DFT results

Formula	Symmetry	Case	Theory	Result
BiSb3Se4Te2	Pm	+3% biaxial strain in the (001) plane, other dimensions held	PBE+D3(BJ)	elastic strain energy 15.03 meV/atom; avg. in-plane stress (+ = tension) 2.732 GPa
WMo	Imma	-1.2% uniaxial strain along [010]	EAM (force field)	elastic strain energy 2.554 meV/atom; uniaxial stress (+ tensile, − compressive) -4.283 GPa
GeSiO₄	Cmmm, orthorhombic	+0.5% uniaxial deformation along [100]	vdW-DF-C09	elastic strain energy 0.333 meV/atom; uniaxial stress (+ tensile, − compressive) 2.255 GPa
CsY₂CAs	P4mm, tetragonal	-1% equibiaxial strain in (001)	PBE	elastic strain energy 2.430 meV/atom; avg. in-plane stress (+ = tension) -0.973 GPa
Fe2Co2PtNi	P4mm	-1.2% biaxial strain in the (001) plane	EAM (force field)	elastic strain energy 1.644 meV/atom; avg. in-plane stress (+ = tension) -1.879 GPa
InAl₂N₃	Cm, monoclinic	-0.8% equibiaxial strain in (100)	PBE	elastic strain energy 1.578 meV/atom; avg. in-plane stress (+ = tension) -2.470 GPa
InGaN₂	P3m1, trigonal	+2% equibiaxial strain in (101̄0)	LDA	elastic strain energy 9.888 meV/atom; avg. in-plane stress (+ = tension) 5.997 GPa
B2 RuAl	Pm3̄m, cubic	+1% uniaxial deformation along [111]	PET-OMAD-S (machine-learned potential)	elastic strain energy 1.257 meV/atom; uniaxial stress (+ tensile, − compressive) 2.981 GPa
wurtzite InP	P6₃mc, hexagonal	-1% equibiaxial strain in (0001)	PBEsol	elastic strain energy 2.642 meV/atom; avg. in-plane stress (+ = tension) -1.471 GPa
ScZnAlO₄	R3m, rhombohedral	-2% equibiaxial strain in (0001)	PBEsol	elastic strain energy 9.286 meV/atom; avg. in-plane stress (+ = tension) -6.843 GPa
InGaSb₂	P3m1, trigonal	-3% equibiaxial strain in (101̄0)	LDA	elastic strain energy 17.85 meV/atom; avg. in-plane stress (+ = tension) -3.105 GPa
WMo2	Fmmm	+1.5% biaxial strain in the (001) plane	EAM (force field)	elastic strain energy 10.28 meV/atom; avg. in-plane stress (+ = tension) 6.767 GPa